{"formula": "Ru36Al24C40 in amorphous form", "case": "rapidly cooled from the melt, vibrations excluded", "xc": "LDA + Kubo-Greenwood on PBEsol geometries", "remark": "the same calculation in r2SCAN missed its lab check on glasses; the true value may be far higher, owing to localization; some light atoms bonded to each other; not fully relaxed; a learned potential made the glass", "ρ(T → 0) [μΩ cm]": 367}
{"formula": "pre-reaction complex of the gas-phase ligand exchange CuI + BCl3 → CuCl + BCl2I", "case": "2S+1 = 1", "xc": "ωB97X-D3(BJ)", "copper–iodine distance for the bond that the reaction cleaves [Å]": 2.37, "MBO(Cu–I) for the bond broken during the reaction": 1.06, "boron–chlorine distance for the bond that the reaction cleaves [Å]": 1.78, "MBO(B–Cl) for the bond broken during the reaction": 1.13, "Cu-Cl bond distance (bond that forms during the reaction) [Å]": 2.27, "Mayer bond order of the new Cu–Cl bond made by the reaction": 0.43}
{"formula": "GaAl3P4", "sg": "P-43m", "case": "Y-on-Al substitution (YAl), ordered compound, μi set to the pure elements", "xc": "r²SCAN with HSE06 band edges", "remark": "not checked against measurements", "ΔHf (EF = E_VBM + Eg/2) [eV]": 0.10, "defect charge state q (EF at midgap) [e]": 0.00}
{"formula": "AuAl2", "sg": "Fm-3m", "case": "S trapped at a vacancy of Au", "xc": "PBEsol on rescaled r²SCAN geometries", "remark": "not checked against measurements; the lowest interstitial has a host atom off its site, which may take a high barrier to reach; in the undisturbed crystal it would dissolve less, bind to vacancies more strongly and perhaps move faster", "base-10 logarithm of the number of vacancies per host atom needed to bind half of the sulfur atoms at 100 °C": -42.4, "base-10 logarithm of the number of vacancies per host atom needed to bind half of the sulfur atoms at 400 °C": -23.8, "base-10 logarithm of the number of vacancies per host atom needed to bind half of the sulfur atoms at 800 °C": -15.2}